We ran vdW-DF-C09 on tetragonal Li2S4SnZn (#121) and found that its elastic stiffness constant C13 is 35.19 GPa, its elastic stiffness constant C33 is 59.18 GPa, its elastic stiffness constant C44 is 21.96 GPa, its ν_VRH is 0.322, its longitudinal acoustic velocity (polycrystalline average) is 4.756 km/s and its v_t (polycrystal) is 2.435 km/s. We ran HSE06 hybrid DFT on rhombohedral InPbSb2 (#166) and found that its elastic stiffness constant C13 is 43.74 GPa, its elastic stiffness constant C33 is 71.76 GPa, its elastic stiffness constant C44 is 33.10 GPa, its ν_VRH is 0.322, its longitudinal acoustic velocity (polycrystalline average) is 3.199 km/s and its v_t (polycrystal) is 1.638 km/s. We ran DFT (PBEsol) on trigonal ordered Mg0.25Hg0.5Zn0.25S (#156) and found that its elastic stiffness constant C13 is 45.18 GPa, its elastic stiffness constant C33 is 106.5 GPa, its elastic stiffness constant C44 is 16.06 GPa, its ν_VRH is 0.364, its longitudinal acoustic velocity (polycrystalline average) is 3.945 km/s and its v_t (polycrystal) is 1.824 km/s. We ran DFT-LDA on rhombohedral ordered In0.5Ga0.5S (#160) and found that its elastic stiffness constant C13 is 17.27 GPa, its elastic stiffness constant C33 is 43.98 GPa, its elastic stiffness constant C44 is 13.99 GPa and its ν_VRH is 0.259. We ran DFT (PBEsol) on RbNaPH (P3m1) and found that its elastic stiffness constant C13 is 6.08 GPa, its elastic stiffness constant C33 is 23.70 GPa, its elastic stiffness constant C44 is 7.07 GPa, its ν_VRH is 0.252, its longitudinal acoustic velocity (polycrystalline average) is 3.583 km/s and its v_t (polycrystal) is 2.063 km/s. When trigonal ordered Hf0.5Ti0.5SnC2 (#156) is calculated with DFT (PBEsol), the elastic stiffness constant C13 is 84.37 GPa, the elastic stiffness constant C33 is 261.4 GPa, the elastic stiffness constant C44 is 36.50 GPa, the ν_VRH is 0.329, the longitudinal acoustic velocity (polycrystalline average) is 5.638 km/s and the v_t (polycrystal) is 2.849 km/s. When AgMg2AlO4 (I-42m) is calculated with DFT (PBEsol), the elastic stiffness constant C13 is 108.8 GPa, the elastic stiffness constant C33 is 134.6 GPa, the elastic stiffness constant C44 is 57.61 GPa, the ν_VRH is 0.354, the longitudinal acoustic velocity (polycrystalline average) is 6.474 km/s and the v_t (polycrystal) is 3.074 km/s. When MgSc3Mn2 (P4/mmm) is calculated with HSE06 hybrid DFT (remark: doubtful: it relaxed to a cell whose proportions differ from the given one's by over 8%), the elastic stiffness constant C13 is 46.36 GPa, the elastic stiffness constant C33 is 74.22 GPa, the elastic stiffness constant C44 is 65.26 GPa, the largest atomic spin magnetic moment is 4.412 μB, the ν_VRH is 0.215 and the longitudinal acoustic velocity (polycrystalline average) is 5.710 km/s. When tetragonal Ag4CoNi (#123) is calculated with DFT (PBEsol), the elastic stiffness constant C13 is 124.1 GPa, the elastic stiffness constant C33 is 168.8 GPa, the elastic stiffness constant C44 is 68.23 GPa, the largest atomic spin magnetic moment is 1.774 μB, the ν_VRH is 0.353 and the longitudinal acoustic velocity (polycrystalline average) is 4.446 km/s. We ran DFT (PBEsol) on tetragonal FeGeSr (#129) (remark: not the ground state) and found that its elastic stiffness constant C13 is 24.68 GPa, its elastic stiffness constant C33 is 31.02 GPa, its elastic stiffness constant C44 is 19.85 GPa, its largest atomic spin magnetic moment is 1.496 μB, its ν_VRH is 0.240 and its longitudinal acoustic velocity (polycrystalline average) is 3.412 km/s. We ran GAM on hexagonal InKSi (#187) and found that its elastic stiffness constant C13 is 1.30 GPa, its elastic stiffness constant C33 is 32.74 GPa, its elastic stiffness constant C44 is 7.15 GPa, its ν_VRH is 0.229, its longitudinal acoustic velocity (polycrystalline average) is 3.985 km/s and its v_t (polycrystal) is 2.361 km/s. When Ga3BP4 (P-4m2) is calculated with DFT-LDA, the elastic stiffness constant C13 is 75.15 GPa, the elastic stiffness constant C33 is 182.8 GPa, the elastic stiffness constant C44 is 76.18 GPa, the ν_VRH is 0.254, the H_V (empirical estimate) is 9.448 GPa and the longitudinal acoustic velocity (polycrystalline average) is 6.856 km/s.